Computed values

[r2SCAN+rVV10 with HSE06 band edges] MgZnSe2 in P-4m2, Ga on Zn's site, an ordered alloy, with the pure elements as reservoirs (remark: not checked against measurements): formation energy with Fermi level in mid gap = 0.30 eV, most stable charge with Fermi level in mid gap = 1 e
[r2SCAN with HSE06 band edges] ordered Hf0.5Zr0.5O2 in Cmmm, rhenium incorporated on the hafnium sublattice, with the pure elements as reservoirs (remark: not checked against measurements): formation energy with Fermi level in mid gap = 7.20 eV, most stable charge with Fermi level in mid gap = 0.00 e
[r2SCAN+rVV10 with HSE06 band edges] rhombohedral diantimony tritelluride, nickel incorporated on the antimony sublattice, with the pure elements as reservoirs (remark: an unsure finite-size correction; not checked against measurements): formation energy with Fermi level in mid gap = 0.31 eV, most stable charge with Fermi level in mid gap = -1 e
[HSE06 hybrid DFT] cubic dysprosium sesquioxide, scandium incorporated on the dysprosium sublattice, on the 8a site with 6 O neighbours at a mean 2.28 Å, with the pure elements as reservoirs (remark: a hybrid suits this metal reservoir poorly; the guest's 4f shell is frozen; not checked against measurements): formation energy with Fermi level in mid gap = -0.21 eV, most stable charge with Fermi level in mid gap = 0.00 e, formation energy with Fermi level at valence band top (charge 0) = -0.21 eV
[HSE06 hybrid DFT] stibnite diantimony trisulfide, zirconium incorporated on the antimony sublattice, on the 4c site with 5 S neighbours at a mean 2.70 Å, with the pure elements as reservoirs (remark: a lower state may be missing; a hybrid suits this metal reservoir poorly; not checked against measurements): formation energy with Fermi level in mid gap = -3.91 eV, most stable charge with Fermi level in mid gap = 1 e, formation energy with Fermi level at valence band top (charge +1) = -4.83 eV, formation energy with Fermi level at valence band top (charge -1) = -1.98 eV
[r2SCAN+rVV10 with HSE06 band edges] 2H-molybdenum(IV) selenide in P6_3/mmc, interstitial argon atom, with the pure elements as reservoirs (remark: a lower state may be missing; not converged with the cell's size; not checked against measurements): formation energy with Fermi level in mid gap = 3.53 eV, most stable charge with Fermi level in mid gap = 0.00 e
[rev-vdW-DF2 with HSE06 band edges] ScAl7N8 in Cm, Ir on Al's site, an ordered alloy, on the 2a site with 4 N neighbours at a mean 1.91 Å, with the pure elements as reservoirs (remark: not checked against measurements): formation energy with Fermi level in mid gap = 6.85 eV, most stable charge with Fermi level in mid gap = 0.00 e
[HSE06 hybrid DFT] ordered Ga0.75Al0.25P in P-43m, tungsten incorporated on the gallium sublattice, an ordered alloy, with the pure elements as reservoirs (remark: a hybrid suits this metal reservoir poorly; not checked against measurements): formation energy with Fermi level in mid gap = 3.36 eV, most stable charge with Fermi level in mid gap = 1 e, formation energy with Fermi level at valence band top (charge +1) = 2.21 eV, formation energy with Fermi level at valence band top (charge 0) = 3.38 eV, formation energy with Fermi level at valence band top (charge -1) = 5.21 eV
[HSE06 hybrid DFT] ordered Mg0.5Zn0.5O in Pmc2_1, interstitial sodium atom, an ordered alloy, with the pure elements as reservoirs (remark: a lower state may be missing; not checked against measurements): formation energy with Fermi level in mid gap = 0.45 eV, most stable charge with Fermi level in mid gap = 1 e, formation energy with Fermi level at valence band top (charge +1) = -1.49 eV
[HSE06 hybrid DFT] ordered InAs0.25P0.75 in P-43m, interstitial silver atom, an ordered alloy, with the pure elements as reservoirs (remark: a lower state may be missing; not checked against measurements): formation energy with Fermi level in mid gap = 1.11 eV, most stable charge with Fermi level in mid gap = 1 e, formation energy with Fermi level at valence band top (charge +1) = 0.54 eV
[r2SCAN with HSE06 band edges] Si2CN4 (silicon carbodiimide nitride) in Aea2, tantalum incorporated on the silicon sublattice, with the pure elements as reservoirs (remark: not checked against measurements): formation energy with Fermi level in mid gap = 1.96 eV, most stable charge with Fermi level in mid gap = 1 e
[r2SCAN+rVV10 with HSE06 band edges] rhombohedral Bi2Te3 in R-3m, Hf on Bi's site, with the pure elements as reservoirs (remark: not checked against measurements): formation energy with Fermi level in mid gap = -1.72 eV, most stable charge with Fermi level in mid gap = 1 e
[rev-vdW-DF2 with HSE06 band edges] wurtzite beryllium monoxide, scandium incorporated on the beryllium sublattice, with the pure elements as reservoirs (remark: not converged with the cell's size; not checked against measurements): formation energy with Fermi level in mid gap = 2.24 eV, most stable charge with Fermi level in mid gap = 1 e
[HSE06 hybrid DFT] rock-salt lead monoselenide in Fm-3m, interstitial ruthenium atom, with the pure elements as reservoirs (remark: a lower state may be missing; a hybrid suits this metal reservoir poorly; not checked against measurements): formation energy with Fermi level in mid gap = 2.29 eV, most stable charge with Fermi level in mid gap = 1 e, formation energy with Fermi level at valence band top (charge +3) = 1.73 eV, formation energy with Fermi level at valence band top (charge +2) = 1.74 eV, formation energy with Fermi level at valence band top (charge +1) = 1.93 eV, formation energy with Fermi level at valence band top (charge 0) = 2.63 eV
[rev-vdW-DF2 with HSE06 band edges] magnesium aluminium oxide spinel in Fd-3m, iridium incorporated on the magnesium sublattice, with the pure elements as reservoirs (remark: not checked against measurements): formation energy with Fermi level in mid gap = 9.37 eV, most stable charge with Fermi level in mid gap = 0.00 e
[r2SCAN+rVV10 with HSE06 band edges] BiSbTe3 in P2/m, silicon incorporated on the antimony sublattice, an ordered alloy, with the pure elements as reservoirs (remark: an unsure finite-size correction; not checked against measurements): formation energy with Fermi level in mid gap = 0.81 eV, most stable charge with Fermi level in mid gap = -1 e
[HSE06 hybrid DFT] wurtzite indium mononitride, platinum incorporated on the indium sublattice, with the pure elements as reservoirs (remark: an unsure finite-size correction; a lower state may be missing; a hybrid suits this metal reservoir poorly; not checked against measurements): formation energy with Fermi level in mid gap = 3.50 eV, most stable charge with Fermi level in mid gap = 2 e, formation energy with Fermi level at valence band top (charge +3) = 2.61 eV, formation energy with Fermi level at valence band top (charge +2) = 2.82 eV
[HSE06 hybrid DFT] InAlP2 in P-4m2, interstitial Ti, with the pure elements as reservoirs (remark: a lower state may be missing; a hybrid suits this metal reservoir poorly; not checked against measurements): formation energy with Fermi level in mid gap = 1.29 eV, most stable charge with Fermi level in mid gap = 1 e, formation energy with Fermi level at valence band top (charge +3) = -1.32 eV, formation energy with Fermi level at valence band top (charge +2) = -0.73 eV, formation energy with Fermi level at valence band top (charge +1) = 0.16 eV, formation energy with Fermi level at valence band top (charge 0) = 2.38 eV
[HSE06 hybrid DFT] Bi3SbTe6 in R-3m, interstitial As, an ordered alloy, with the pure elements as reservoirs (remark: a lower state may be missing; not checked against measurements): formation energy with Fermi level in mid gap = 1.70 eV, most stable charge with Fermi level in mid gap = 3 e, formation energy with Fermi level at valence band top (charge +3) = 0.62 eV, formation energy with Fermi level at valence band top (charge +1) = 1.48 eV, formation energy with Fermi level at valence band top (charge -1) = 2.36 eV
[rev-vdW-DF2 with HSE06 band edges] c-boron monoarsenide, interstitial gold atom, with the pure elements as reservoirs (remark: a lower state may be missing; not checked against measurements): formation energy with Fermi level in mid gap = 7.35 eV, most stable charge with Fermi level in mid gap = 1 e
[rev-vdW-DF2 with HSE06 band edges] ordered Mg0.25Zn0.75Se in P-43m, oxygen incorporated on the selenium sublattice, an ordered alloy, with the pure elements as reservoirs (remark: not checked against measurements): formation energy with Fermi level in mid gap = -1.28 eV, most stable charge with Fermi level in mid gap = 0.00 e
[HSE06 hybrid DFT] rhombohedral barium metatitanate, rhodium incorporated on the barium sublattice, with the pure elements as reservoirs (remark: a hybrid suits this metal reservoir poorly; not checked against measurements): formation energy with Fermi level in mid gap = 6.79 eV, most stable charge with Fermi level in mid gap = 1 e, formation energy with Fermi level at valence band top (charge +3) = 3.33 eV, formation energy with Fermi level at valence band top (charge +2) = 3.79 eV, formation energy with Fermi level at valence band top (charge +1) = 4.71 eV, formation energy with Fermi level at valence band top (charge 0) = 7.09 eV
[rev-vdW-DF2 with HSE06 band edges] ordered GeSe0.75S0.25 in P-1, interstitial zinc atom, an ordered alloy, with the pure elements as reservoirs (remark: a lower state may be missing; not checked against measurements): formation energy with Fermi level in mid gap = 0.96 eV, most stable charge with Fermi level in mid gap = 2 e
[rev-vdW-DF2 with HSE06 band edges] LiNbO3-type lithium metatantalate, interstitial iron atom, with the pure elements as reservoirs (remark: a lower state may be missing; the guest may have taken a host atom's site; not checked against measurements): formation energy with Fermi level in mid gap = -0.05 eV, most stable charge with Fermi level in mid gap = 3 e
[r2SCAN with HSE06 band edges] Al3YN4 in Cm, interstitial lithium atom, an ordered alloy, with the pure elements as reservoirs (remark: a lower state may be missing; not checked against measurements): formation energy with Fermi level in mid gap = -0.36 eV, most stable charge with Fermi level in mid gap = 1 e
[r2SCAN with HSE06 band edges] luzonite-type Ga0.75Al0.25As, chromium incorporated on the aluminum sublattice, an ordered alloy, with the pure elements as reservoirs (remark: not checked against measurements): formation energy with Fermi level in mid gap = 1.87 eV, most stable charge with Fermi level in mid gap = 0.00 e
[rev-vdW-DF2 with HSE06 band edges] ordered Ga0.5Al0.5Sb in P-4m2, interstitial fluorine atom, an ordered alloy, with the pure elements as reservoirs (remark: a lower state may be missing; not checked against measurements): formation energy with Fermi level in mid gap = -3.25 eV, most stable charge with Fermi level in mid gap = -1 e
[HSE06 hybrid DFT] rutile germanium(IV) oxide, gadolinium incorporated on the germanium sublattice, with the pure elements as reservoirs (remark: the guest's 4f shell is frozen; not checked against measurements): formation energy with Fermi level in mid gap = -0.98 eV, most stable charge with Fermi level in mid gap = -1 e, formation energy with Fermi level at valence band top (charge +1) = 0.38 eV, formation energy with Fermi level at valence band top (charge 0) = 0.50 eV, formation energy with Fermi level at valence band top (charge -1) = 0.91 eV
[r2SCAN+rVV10 with HSE06 band edges] galena (lead monosulfide) in Fm-3m, germanium incorporated on the sulfur sublattice, with the pure elements as reservoirs (remark: a lower state may be missing; not checked against measurements): formation energy with Fermi level in mid gap = 2.89 eV, most stable charge with Fermi level in mid gap = -2 e
[rev-vdW-DF2 with HSE06 band edges] ordered AlSb0.75As0.25 in P-43m, erbium incorporated on the aluminum sublattice, an ordered alloy, with the pure elements as reservoirs (remark: the guest's 4f shell is frozen; not checked against measurements): formation energy with Fermi level in mid gap = 0.08 eV, most stable charge with Fermi level in mid gap = 0.00 e
[rev-vdW-DF2 with HSE06 band edges] Ge4SeS3 in P-1, Au on Ge's site, an ordered alloy, on the 2i site with 2 S + 1 Se neighbours at a mean 2.48 Å, with the pure elements as reservoirs (remark: not checked against measurements): formation energy with Fermi level in mid gap = 1.14 eV, most stable charge with Fermi level in mid gap = -1 e
[rev-vdW-DF2 with HSE06 band edges] ordered Mg0.125Zn0.875Se in F-43m, tungsten incorporated on the zinc sublattice, an ordered alloy, on the 4b site with 4 Se neighbours at a mean 2.47 Å, with the pure elements as reservoirs (remark: not checked against measurements): formation energy with Fermi level in mid gap = 4.18 eV, most stable charge with Fermi level in mid gap = 2 e